Computed values

Task: estimate the r2SCAN+rVV10 result for an O atom (bonded to C, and to Al of the surface; one of 2 alike) of intact adsorbed Cr(CO)6 on clean (110)-oriented NiAl surface (adsorption density 1.08 nm⁻²) (remark: at best metastable, as a reacted form is lower).
Answer: bond length d(O-C) 1.24 Å, adsorbate–surface O–Al bond length 1.97 Å and vertical position with respect to the top non-H surface atom prior to adsorption 2.0 Å

Q: What does r2SCAN+rVV10 give for an O atom (bonded to C; accepting an H bond from N, accepting an H bond from O) of intact adsorbed hexafluoroacetylacetone (enol) on (0001) face of beta-Si3N4 bearing 6.0 NH2 and 6.0 NH species per square nanometre (adsorption density 0.67 nm⁻²) (remark: at best metastable, as a reacted form is lower)?
A: The bond length d(O-C) is 1.28 Å, the H-bond distance as acceptor, measured to the H on the donor N is 1.91 Å, the H-bond distance as acceptor, measured to the H on the donor O is 1.47 Å and the vertical position with respect to the top non-H surface atom prior to adsorption is 2.6 Å.

Q: What does r2SCAN+rVV10 give for an O atom (in C5H7O2; bonded to C, and to Zr of the surface; one of 2 alike) of reacted acetylacetone (enol) (split into C5H7O2 (on Zr) and H (on O)) on bare (-111) surface of monoclinic ZrO2 (adsorption density 0.75 nm⁻²) (remark: other products may be lower)?
A: The bond length d(O-C) is 1.28 Å, the adsorbate–surface O–Zr bond length is 2.14 Å and the vertical position with respect to the top non-H surface atom prior to adsorption is 1.0 Å.

Q: What does r2SCAN+rVV10 give for an O atom (in a molecule with no bond to the surface; bonded to C and Si; one of 2 alike) of intact adsorbed (3-aminopropyl)triethoxysilane on amorphous SiO2 with 4.1 OH groups/nm² (adsorption density 0.69 nm⁻²) (remark: one small patch, and a learned potential made the glass; the surface is metastable, as it has a lower form)?
A: The bond length d(O-C) is 1.44 Å, the bond length d(O-Si) is 1.62 Å and the vertical position with respect to the top non-H surface atom prior to adsorption is -0.2 Å.

Task: estimate the r2SCAN+rVV10 result for an O atom (in C5H7O2; bonded to C, and to Hf of the surface; accepting an H bond from O; one of 2 alike) of reacted acetylacetone (enol) (split into C5H7O2 (on Hf) and H (on O)) on hydroxylated m-HfO2(-111) slab with 2.3 singly coordinated and 2.3 bridge-bonded OH groups per nm² of surface (adsorption density 0.76 nm⁻²) (remark: other products may be lower).
Answer: bond length d(O-C) 1.28 Å, adsorbate–surface O–Hf bond length 2.23 Å, H-bond distance as acceptor, measured to the H on the donor O 1.72 Å and vertical position with respect to the top non-H surface atom prior to adsorption 0.4 Å

Task: estimate the r2SCAN+rVV10 result for an O atom (bonded to C; one of 4 alike) of intact adsorbed W(CO)6 on bare, unpassivated NiSi(010) (space group No. 62, Pnma setting, b shortest) (adsorption density 0.89 nm⁻²) (remark: the thin slab distorts; the surface is metastable, as it has a lower form; a bond of the surface opens).
Answer: bond length d(O-C) 1.15 Å and vertical position with respect to the top non-H surface atom prior to adsorption 3.8 Å

Q: What does r2SCAN+rVV10 give for an O atom (bonded to C, and to Mo of the surface) of intact adsorbed tricarbonyl(1,3-cyclohexadiene)ruthenium on clean (110) surface of molybdenum (adsorption density 0.89 nm⁻²)?
A: The bond length d(O-C) is 1.27 Å, the adsorbate–surface O–Mo bond length is 2.17 Å and the vertical position with respect to the top non-H surface atom prior to adsorption is 2.2 Å.

Task: estimate the r2SCAN+rVV10 result for an O atom (bonded to C and Ti; one of 4 alike) of gaseous tetraisopropoxotitanium (Ti(OiPr)4) (one molecule in free space).
Answer: bond length d(O-C) 1.41 Å and bond length d(O-Ti) 1.80 Å